crystal	symmetry	system	functional	remark	result
Ti(HF)NF3(ads) on TiN(100) with N/Ti termination	-	-	rev-vdW-DF2	some starts fell apart, so it may be short-lived	shortest Ti-N distance (adsorbate Ti, surface N) 2.02 Å; shortest Ti-Ti bond length at the adsorbate/surface interface 2.77 Å; shortest F-Ti distance (adsorbate F, surface Ti) 2.06 Å; shortest N-Ti distance (adsorbate N, surface Ti) 1.86 Å; longest Ti-F bond length in the adsorbate 2.41 Å; intra-adsorbate F–H bond length 1.01 Å
Tl	#194	crystal structure from r2SCAN	HSE06	-	ballistic-limit conductance per cross-sectional area, current crossing the (0001) plane 0.799 ×10¹⁵ S/m²; ballistic-limit conductance per cross-sectional area, current crossing the (10-10) plane 0.618 ×10¹⁵ S/m²; ballistic-limit conductance per cross-sectional area, current crossing the (11-20) plane 0.585 ×10¹⁵ S/m²; ballistic-limit conductance per cross-sectional area, current crossing the (10-11) plane 0.670 ×10¹⁵ S/m²
gas-phase reaction AsCl2(NHtBu) → AsCl2 + NHtBu	-	-	PBE0-D3(BJ)	-	As-N internuclear distance to the outgoing ligand in the undissociated reactant 1.800 Å; total Wiberg-Mayer bond order to the leaving ligand 1.03; relaxed force constant of the bond that breaks 348 N/m; Bader charge of the leaving ligand in the reactant -0.40 e; electronic dissociation energy to frozen fragments 289 kJ/mol
Sb on In's site beside a vacancy of Se in free-standing monolayer InSe	-	-	HSE06	such values missed their lab check	acceptor ionization energy (0/-) 1.67 eV; (0/-) defect level below the bottom of the conduction band 0.59 eV; position of the 0/-1 defect transition level relative to E_vac -4.76 eV; (-/2-) defect level above the top of the valence band 2.28 eV; (-/2-) defect level below the bottom of the conduction band -0.01 eV; position of the -1/-2 defect transition level relative to E_vac -4.16 eV
In2RhLi	#225	single-crystalline, (110) top surface, in-plane current with I ⟂ [1-10], specularity parameter p = 0 at all surfaces	r2SCAN + a Boltzmann size-effect model	not checked against measurements; its bulk resistivity comes from a calculation that missed its lab check	ρ_film (5 nm, 295 K) 16.4 μΩ·cm; ρ_film (10 nm, 295 K) 12.8 μΩ·cm; ρ_film (20 nm, 295 K) 10.7 μΩ·cm
monoclinic HfO2	-	In_Hf-N_O complex, charge +1, at a 3-fold site of O, C1 symmetry, local vibrational mode: the only one, mainly a stretch of O-N	r2SCAN	its lab check passed, but had no case like this	isotopic shift in harmonic frequency on replacing the defect's ¹⁴N with ¹⁵N -17.8 cm-1; harmonic isotopic shift on replacing ¹⁶O with ¹⁸O at a site 1.41 Å from the defect's N -23.2 cm-1
monoclinic ZrO2	-	H_i-H_i complex, charge +1, spin 1/2, about C1 symmetry, nucleus: Zr with 7 O at 2.04 to 2.32 Å, 4.0 Å from the atom with the most spin	r2SCAN on HSE06 geometries	this charge is never the stable one	integrated spin magnetization in the atom's Voronoi volume 0.032 electrons
SiH3SiH2 adsorbed on Ir(111) precovered with 7.8 Si per nm²	-	1.03 nm² cell	rev-vdW-DF2	-	net atoms-in-molecules (AIM) charge of the adsorbate 0.25 e; adsorption-induced work function change -0.31 eV; maximum harmonic vibrational wavenumber of the adsorbate 2163 cm-1
gadolinium and gallium co-doped monoclinic ZrO2 (P21/c) on 6.25% and 6.25% of cation sites respectively, with 3.12% of O sites vacant for charge compensation	-	fully relaxed, single Zr28Gd2Ga2O62 SQS	PBEsol	not checked against measurements	average high-frequency dielectric constant ε∞ 5.14
self-supporting (001)-cut sheet of tetragonal anatase (I41/amd) TiO2 made up of 6 layers of cations	-	cell: 2×2, cell area: 57 Å², H2O uptake: 1 per face per cell	PBEsol on r2SCAN+rVV10 geometries	the same calculation in r2SCAN+rVV10 missed its lab check	specific surface energy (mean of both faces, relative to the crystal and free H2O at 0 K) 0.71 J m⁻²; adsorption energy per H2O relative to the bare film (negative if favorable) -1.390 eV
the gas-phase reaction Al(CH3CH(CH2)CH3)2(acac) → AlH(CH3CH(CH2)CH3)(acac) + CH3C(CH2)CH3	-	acac: acetylacetonate	PBE0-D3(BJ)	the same calculation in ωB97M-V missed its lab check	ΔH_298K of reaction 113.7 kJ/mol; reaction entropy at 298 K and 1 bar 187 J/(mol K)
surface reaction CH3NH2_ads → CH3_ads + NH2_ads on Al3Ti(110), Al termination	-	-	harmonic transition-state theory on optB88-vdW//rev-vdW-DF2	the same calculation in rev-vdW-DF2 missed its lab check on barriers	log10 kf(200 °C) in s⁻¹ -4.3; log10 kf(300 °C) in s⁻¹ -1.1; log10 kf(400 °C) in s⁻¹ 1.2; log10 of the reverse rate coefficient in s⁻¹ per surface site at 300 °C, for unit coverages of the reacting species -8.3; log10 of the reactive uptake coefficient per gas-surface collision at T = 300 °C -8.9
interface between fcc Ir(111) and C40-type VSi2(0001)	-	lowest layer listed first, 3 and 1 surface cells matched, strain within 2%, close-packed rows parallel	r2SCAN + Landauer transport	this method missed its lab check on sharp joins of pure metals; an idealized interface	resistance–area product (RA) 2.30 fΩ m²; average electron reflection coefficient, incident from the bottom Ir 87.0 %; mean R for electrons entering the interface from the upper VSi2 31.0 %; Landauer conductance per unit cross-sectional area 0.2569 ×10¹⁵ S/m²
removal of one oxygen atom from an isolated Ta(O)H2 molecule to leave TaH2	-	-	ωB97M-V//ωB97X-D3(BJ)	not checked against measurements; a ground state's spin is unsure	BDE at 0 K 8.40 eV
a-InGaZnO (In:Ga:Zn = 3:1:2)	-	O atom (bonded to 1 Ga and 3 Zn; 2.96 Å from the defect) at an O vacancy (charge +2; the missing O was bonded to 1 In, 1 Ga and 2 Zn; nearest metals Zn at 2.6 Å, Zn at 2.9 Å, Ga at 3.1 Å, In at 3.1 Å and In at 3.4 Å)	HSE06 on r2SCAN geometries	such values missed their lab check; a learned potential made the glass; includes a lasting rearrangement of the glass	¹⁷O quadrupole coupling C_Q (eQV_zz/h) 3.39 MHz
Ga0.75Sc0.25N:Gd (4.17 cat%), layered hexagonal structure with the layers fixed flat	-	fully relaxed, single Ga34Sc12Gd2N48 SQS	LDA	not checked against measurements	relative energy (wurtzite phase = 0) 230.4 meV per formula unit